| compound | space group | system | functional | total magnetic moment per atom [μB/atom] | measured |
|---|---|---|---|---|---|
| ordered Sr0.5Ca0.5RuO3 | Imm2 | +1% uniaxial strain along [100] | DFT-PBEsol | 0.35 | - |
| CrFePt3Ni3 | P-4m2 | - | DFT-PBEsol | 1.00 | - |
| L10 CoPd | - | - | DFT-PBE | 1.13 | CoPd (phase not stated): saturation moment per atom 1.16 μB |
| hübnerite (MnWO4) | - | +3% biaxial strain in the (100) plane | r2SCAN+rVV10 | 0.83 | - |
| EuPtAlGe2 | Imm2 | - | DFT-PBEsol | 1.35 | - |
| CsNaCrF6 | Imma | - | DFT (r2SCAN) | 0.00 | - |
| Cs4FeO3 | P-1 | - | DFT (r2SCAN) | 0.50 | - |
| NaTmO2 | I41/amd | - | DFT (LDA) | 0.50 | - |
| infinite-layer CaCoO2 | P4/mmm | - | PW91+U | 0.70 | - |
| Mn3NiF8 | P-42m | - | DFT-PBE | 0.25 | - |
| BaFe2Mn2O8 | R-3 | - | DFT (r2SCAN) | 0.00 | - |
| Cd2CoBiO6 | Cmc21 | - | DFT (r2SCAN) | 0.40 | - |
| CaFe2SiO6 | Cc | - | DFT (r2SCAN) | 0.00 | - |
| ZrVS4 | P-6m2 | -1% biaxial strain in the (0001) plane | DFT (LDA) | 0.08 | - |
| MnFeNi6 | P4/mmm | +1.5% biaxial strain in the (100) plane | DFT (LDA) | 1.18 | - |
| LiMg6MnO8 | P4/mmm | - | DFT (r2SCAN) | 0.25 | - |